Simulation summary

At the DFT (r2SCAN) level, interstitial H in amorphous In-Al oxide (In:Al = 2:1) (Fermi level at the conduction band minimum, against ½H2) (remark: a learned potential made the glass; not checked against measurements) shows a standard deviation over sites of the formation energy (charge +1) of 0.17 eV and a standard deviation over sites of the formation energy (charge -1, counting only the hydride at -1) of 0.22 eV. According to HISS, Cl_i in a-In-Ga-Zn-O (In:Ga:Zn = 3:2:1) (E_F at the CBM, referenced to ½Cl2) (remark: a learned potential made the glass; not checked against measurements) has a standard deviation over sites of the formation energy (charge -1) of 0.45 eV. At the hybrid DFT (HSE06) level, oxygen vacancy in amorphous In–W–Zn–O (In:W:Zn = 3:1:2) (E_F at the CBM, referenced to ½O2) (remark: a learned potential made the glass; not checked against measurements; single trapped electrons weren't searched, and may be lower in hybrids; some of its traps are shallow in r2SCAN, and may ionise in a larger cell; at some sites another trap is over 1 eV lower) shows a standard deviation over sites of the formation energy (charge 0) of 0.46 eV. At the hybrid DFT (HSE06) level, F on O's site in amorphous Ga-Zn oxide (Ga:Zn = 5:1) (Fermi level at the conduction band minimum, against ½F2 and ½O2) (remark: a learned potential made the glass; not checked against measurements) shows a standard deviation over sites of the formation energy (charge +1) of 0.40 eV and a standard deviation over sites of the formation energy (charge -1) of 0.42 eV. According to HISS, a-InGaZnO (In:Ga:Zn = 1:1:2) with one O atom replaced by Cl (E_F at the CBM, chemical potentials referenced to ½Cl2 and ½O2) (remark: a learned potential made the glass; not checked against measurements) has a standard deviation over sites of the formation energy (charge +1) of 0.52 eV. At the DD-PBE0 level, interstitial O in amorphous In-Ga oxide (In:Ga = 3:1) (Fermi level at the conduction band minimum, against ½O2) (remark: a learned potential made the glass; not checked against measurements, and a related check on crystals missed) shows a standard deviation over sites of the formation energy (charge 0) of 0.16 eV. According to HISS, chlorine substituting for oxygen in amorphous gallium zinc oxide with Ga:Zn = 1:1 (E_F at the CBM, chemical potentials referenced to ½Cl2 and ½O2) (remark: a learned potential made the glass; not checked against measurements; some of its traps are shallow in r2SCAN, and may ionise in a larger cell) has a standard deviation over sites of the formation energy (charge -1) of 0.44 eV. At the HISS level, vacant O site in amorphous In–Ta oxide (In:Ta = 5:1) (E_F at the CBM, referenced to ½O2) (remark: a learned potential made the glass; not checked against measurements; single trapped electrons weren't searched, and may be lower in hybrids; some of its traps are shallow in r2SCAN, and may ionise in a larger cell; at some sites another trap is over 1 eV lower) shows a standard deviation over sites of the formation energy (charge 0) of 0.66 eV. At the DFT (r2SCAN) level, H_i in a-In-Si-Zn-O (In:Si:Zn = 3:1:2) (E_F at the CBM, referenced to ½H2) (remark: a learned potential made the glass; not checked against measurements; some of its traps are shallow in r2SCAN, and may ionise in a larger cell) shows a standard deviation over sites of the formation energy (charge -1) of 0.47 eV. At the HISS level, vacant O site in amorphous In–Y oxide (In:Y = 5:1) (E_F at the CBM, referenced to ½O2) (remark: a learned potential made the glass; not checked against measurements) shows a standard deviation over sites of the formation energy (charge +2) of 0.54 eV. At the HISS level, vacant O site in amorphous Ga–Sn oxide (Ga:Sn = 1:1) (E_F at the CBM, referenced to ½O2) (remark: a learned potential made the glass; not checked against measurements; some of its traps are shallow in r2SCAN, and may ionise in a larger cell; at some sites another trap is over 1 eV lower) shows a standard deviation over sites of the formation energy (charge 0) of 0.59 eV. At the HSE06 (relaxed in HSE06) level, vacant O site in amorphous In–Sn oxide (In:Sn = 9:1) (E_F at the CBM, referenced to ½O2) (remark: a learned potential made the glass; not checked against measurements; some of its traps are shallow in r2SCAN, and may ionise in a larger cell; at some sites another trap is over 1 eV lower) shows a standard deviation over sites of the formation energy (charge 0) of 0.54 eV. At the DD-PBE0 level, interstitial H in amorphous Sn-Zn oxide (Sn:Zn = 1:1) (Fermi level at the conduction band minimum, against ½H2) (remark: a learned potential made the glass; not checked against measurements) shows a standard deviation over sites of the formation energy (charge +1) of 0.18 eV and a standard deviation over sites of the formation energy (charge -1, counting only the hydride at -1) of 0.28 eV. At the HISS level, H interstitial in amorphous In-Hf-O (In:Hf = 5:1) (E_F at the CBM, referenced to ½H2) (remark: a learned potential made the glass; not checked against measurements) shows a standard deviation over sites of the formation energy (charge +1) of 0.21 eV and a standard deviation over sites of the formation energy (charge -1, counting only the hydride at -1) of 0.32 eV. According to hybrid DFT (HSE06), O interstitial in amorphous InGaZnO4 (cooling rate 3 K/ps) (E_F at the CBM, referenced to ½O2) (remark: a learned potential made the glass; not checked against measurements, and a related check on crystals missed) has a standard deviation over sites of the formation energy (charge 0) of 0.19 eV and a standard deviation over sites of the formation energy (charge -2) of 0.34 eV. At the DFT (r2SCAN) level, H_O (one H on an O site) in amorphous SnO2 (E_F at the CBM, chemical potentials referenced to ½O2 and ½H2) (remark: a learned potential made the glass; not checked against measurements) shows a standard deviation over sites of the formation energy (charge +1) of 0.48 eV.